{"formula": "diamond (Fd-3m) with 0.781% of the C atoms replaced by Ga (1.4×10²¹ cm⁻³)", "case": "periodic array of neutral dopants, at the undoped r2SCAN lattice, site symmetry -43m", "xc": "DFT-r2SCAN", "remark": "not checked against measurements", "mean NN distance d_NN of Ga [angstrom]": 1.784, "shift of Ga away from its nominal lattice site [angstrom]": 0.00, "total moment μ_tot per dopant [μB]": 0.75, "mean undoped-host bond length at the substitution site [angstrom]": 1.541}